compound & symmetry & system & functional & remark & theoretical band gap [eV] & expt. \\
\hline
YSb3Te6 & R3m & - & HSE & - & 0.84 & - \\
ScAlCO & #166 & - & GW (G0W0@r2SCAN) & - & 1.54 & - \\
In4As3P & Pmm2 & - & HSE06 with spin-orbit coupling & - & 0.54 & - \\
Ca4FeZr4Ge7O28 & P1 & - & HSE & - & 2.19 & - \\
ScP$_3$O$_9$ & #9 & - & DD-r2SCANH & - & 10.07 & - \\
SrV$_4$O$_9$ & #85 & - & r2SCANh & - & 3.17 & - \\
Ba2MgTeO6 & Fm-3m & - & HSE & - & 4.02 & - \\
YBiTe$_3$ & #160 & - & HSE & - & 1.45 & - \\
Cu3Se2 & P-421m & - & r2SCAN+rVV10 & - & 0.00 & - \\
Li$_6$Ba$_2$Mg & #12 & - & HSE & - & 0.00 & - \\
Rh$_5$In$_7$ & #107 & - & r²SCAN & - & 0.00 & - \\
NaBrO2 & P21/c & - & HSE & - & 3.67 & - \\
RbPO$_2$NH & #148 & - & HSE & - & 6.92 & - \\
Ag2ZnZrSe4 & I-4 & no spin & r2SCANh & - & 2.20 & - \\
Y$_2$AgTe & #166 & - & r2SCAN+rVV10 & - & 0.00 & - \\
HfSn$_7$O$_{16}$ & #71 & - & r2SCANh & - & 3.19 & - \\
hexagonal La2O3 & P-3m1 & - & HSE & - & 5.29 & band gap = 6.0 eV (approximate) \\
Ag2ZnGeTe4 & I-4 & - & G0W0 with spin-orbit coupling & - & 0.71 & - \\
Ag$_4$CdSi$_2$S$_7$ & #9 & - & HSE & - & 2.38 & - \\
RbDyZnTe$_3$ & #63 & - & HSE & 4f levels left out & 2.12 & - \\
La$_3$Rh$_4$Ge$_4$ & #71 & - & r²SCAN & - & 0.00 & - \\
Ba$_2$FeO$_4$ & #14 & - & r²SCAN & - & 1.23 & - \\
Sr24W7MoO48 & P-1 & - & r2SCANh & - & 3.87 & - \\
RbNdS$_2$ & #166 & - & r2SCAN+rVV10 & 4f levels left out & 2.53 & - \\
Ge$_2$Te$_3$ & #147 & - & HSE & - & 1.68 & - \\
B$_6$P & #166 & - & HSE & - & 3.20 & band gap = 3.3 eV (boron carbide type, 300 K, indirect, E perpendicular to c, optical absorption) \\
CsGaP & #71 & - & HSEsol & - & 0.27 & - \\
Ca$_8$La$_8$Co$_7$PdNb$_8$O$_{48}$ & #1 & - & HSE & - & 2.77 & - \\
BaCa$_2$O$_3$ & #164 & - & an optimally tuned hybrid with spin-orbit coupling & - & 4.77 & - \\
Gd(SeO$_3$)Cl & #62 & - & HSE & - & 6.01 & - \\
MgRu15C64O64 & C2/m & - & HSE & - & 1.85 & - \\
ordered CdTe$_{0.2}$S$_{0.8}$ & #82 & - & HSE & - & 1.91 & CdTe0.2S0.8 (alloy): optical gap = 2.0 eV (film, direct allowed transition, Tauc plot) \\